Compound	Space group	System	Functional	Remark	Result
bare monoclinic ZrO2(-111)	-	surface O atom (bonded to 2 Zr; level with the surface's top heavy atom; one of 3 alike)	PBEsol ΔSCF on r2SCAN+rVV10 geometries	its lab check passed, but had no case like this	O 1s XPS binding energy on the vacuum scale with single-line experimental calibration 534.43 eV; ΔEB(O 1s) relative to the substrate line -0.90 eV
amorphous InGaZnO4 bearing 6.9 OH groups per square nanometer	-	Cl atom (in Cl4Si2; bonded to Si; one of 4 alike) of the adsorbed product of the step O-H* + O-Si(SiCl3)Cl2* → (O)2Si(SiCl3)Cl* + HCl (earlier: Si2Cl6 binds at O-H and loses Cl as HCl; SiCl3 = trichlorosilyl), surface coverage 0.86 nm⁻²	PBEsol ΔSCF on r2SCAN+rVV10 geometries	its lab check passed, but had no case like this; one small patch, and a learned potential made the glass; the surface is metastable, as it has a lower form; the product may have lower forms	EB(Cl 2p3/2) (adsorbate-free surface E_vac = 0, calibrated to one experimental line) 205.11 eV
α-stannous oxide	-	H–H defect pair (H_i–H_i), charge 0, atom: Sn with 4 O at 2.20 Å, 2.3 Å from the defect	r2SCAN ΔSCF	such values missed their lab check, which had only other elements	change in tin 3d binding energy from its perfect-crystal value -0.13 eV; Sn 3d initial-state CLS vs. defect-free bulk -0.20 eV; ΔEB(Sn 3d) due to final-state effects (vs. the pristine host) 0.07 eV
h-boron nitride	P63/mmc, #194	H–H defect pair (H_i–H_i), 0 charge state, lattice parameters fixed at experimental values	r²SCAN	such values missed their lab check, which had only other elements	initial-state B 1s core-level binding-energy shift relative to the perfect crystal, averaged over 6 atoms 2.4 Å from the defect center 0.05 eV; initial-state B 1s core-level binding-energy shift relative to the perfect crystal, averaged over 2 atoms 3.4 Å from the defect center 0.02 eV
AlN held in the flat h-BN-type structure with 25% cation substitution by yttrium arranged as complete [0001] columns	-	unstrained Al36Y12N48 supercell	r2SCAN+rVV10	-	Al effective coordination number 3.8; average bond distance of Al to its bonded neighbors 1.951 Å; Y effective coordination number 4.9; average bond distance of Y to its bonded neighbors 2.228 Å; N effective coordination number 3.8; average bond distance of N to its bonded neighbors 1.999 Å
amorphous In-Zn mixed oxide with a molar In-to-Zn ratio of 1:3	-	Zn atom (bonded to 4 O; 3.92 Å from the defect) at an O vacancy (charge 0; the missing O was bonded to 1 In and 3 Zn; nearest metals Zn at 1.6 Å, Zn at 1.8 Å, In at 1.9 Å, Zn at 3.1 Å and Zn at 3.2 Å)	r²SCAN	not checked against measurements; a learned potential made the glass; it may ionize in a larger cell; with the core hole its sign may differ	Zn 1s binding energy shift in the initial-state approximation, relative to the Zn mean in the pristine film 0.18 eV; ΔEB(Zn 1s, initial state) with respect to the same site in the defect-free cell 0.07 eV
Ru(CO)2⁻ + Br dissociation channel of electron attachment to an isolated RuBr(CO)2 molecule	-	-	CCSD(T)//ωB97X-D3(BJ)	not checked against measurements	reaction threshold energy from thermochemistry at 0 K 1.98 eV
gaseous SnH2(OMe)	-	name: dihydrido(methoxo)tin	ωB97M-V//ωB97X-D3(BJ)	not checked against measurements	vertical ionization energy 8.23 eV; IP_ad 7.30 eV; EA_vert 1.47 eV; adiabatic electron affinity 2.19 eV; anion VDE 2.75 eV
hydroxylated α-cristobalite SiO2(101) (single silanols, 4.9 OH/nm²)	-	O atom (in C6H19HfInN3O2; bonded to H and In; accepting an H bond from O) of the adsorbed product of the step In-O-H* + Hf(NMe2)4 → In-O-Hf(NMe2)3* + HNMe2 (earlier: InMe3 binds at O-H and loses Me as CH4, then H2O replaces the grafted group's Me with OH, releasing CH4 (twice)), surface coverage 0.61 nm⁻²	PBEsol ΔSCF on r2SCAN+rVV10 geometries	its lab check passed, but had no case like this; the product may have lower forms	EB(O 1s) (adsorbate-free surface E_vac = 0, calibrated to one experimental line) 537.33 eV; ΔEB(O 1s) relative to the substrate line -0.61 eV
ScNiGe	Pnma	r2SCAN structure, axes b < a < c	GGA-PBEsol	-	G/A (ballistic) across (001) 0.312 ×10¹⁵ S/m²; G/A (ballistic) across (100) 0.420 ×10¹⁵ S/m²; G/A (ballistic) across (010) 0.610 ×10¹⁵ S/m²; G/A (ballistic) across (110) 0.553 ×10¹⁵ S/m²; G/A (ballistic) across (101) 0.385 ×10¹⁵ S/m²; G/A (ballistic) across (011) 0.556 ×10¹⁵ S/m²
a shorted capacitor of wurtzite AlN (0001) between Pd(110) electrodes	-	8 cation planes thick, fcc Pd strained to fit the film, abrupt single-domain model, at the interface that the polarization points away from	r2SCAN+rVV10	not checked against measurements	interfacial N–Pd contact density (N in the film, Pd in the electrode) 12.0 per nm²; minimum N(film)–Pd(electrode) interatomic distance d_min 2.03 Å; mean contact distance between the film's nitrogen and the electrode's palladium atoms 2.14 Å; interfacial Al–Pd contact density (Al in the film, Pd in the electrode) 19.2 per nm²; minimum Al(film)–Pd(electrode) interatomic distance d_min 2.58 Å; mean contact distance between the film's aluminum and the electrode's palladium atoms 2.95 Å
tetragonal barium titanium oxide	P4mm, #99	La-on-Ba substitution (LaBa)	DD-RSH-CAM	the perfect host is probably unstable at 0 K; this method missed its lab check on levels	spectral width of the emission at T = 300 K (h⁺ capture, initial q = 0) 0.75 eV
ZrN (zirconium mononitride)	Fm-3m, #225	Li solute, chemical-potential range limited by precipitation of the pure elements or by vacancies forming spontaneously, without other compounds as competing phases	r²SCAN	this method missed its lab check	Q (V_Zr mechanism, equilibrium, Zr-rich, from the most stable site) 5.61 eV; equilibrium activation energy Q for diffusion via Zr vacancies in the N-rich limit, measured from its lowest-energy site 3.39 eV
initially clean monoclinic HfO2(-111) with 0.8 HCl per nm² adsorbed	-	reaction HCl(g) → HCl(surface, split or whole), surface area of 1.31 nm² per cell	rev-vdW-DF2//r2SCAN+rVV10	not checked against measurements	integral reaction energy at this coverage, averaged from zero coverage -1.92 eV
In-Ga-Zn oxide (amorphous, 2:1:2 metal atomic ratio)	-	O atom (bonded to 3 In and 1 Zn; 3.97 Å from the defect) at interstitial H (charge +1; as a hydroxyl; nearest metals Zn at 2.4 Å, Zn at 2.5 Å, In at 2.8 Å, Ga at 3.0 Å and In at 3.1 Å)	r²SCAN	such values missed their lab check; a learned potential made the glass	¹⁷O quadrupole coupling C_Q (eQV_zz/h) -1.49 MHz; electric field gradient asymmetry parameter 0.55
an O vacancy in amorphous In-Ga-Zn oxide (In:Ga:Zn = 1:1:2)	-	162-atom sample no. 5	HSE06 + transition-state theory with r2SCAN prefactors	a learned potential made the glass; not checked against measurements	activation energy Ea for diffusion of the defect with charge +2 between 100 and 400 °C 1.24 eV; log10 of the diffusion pre-exponential factor D0 in cm²/s, charge state +2, 100 to 400 °C -1.7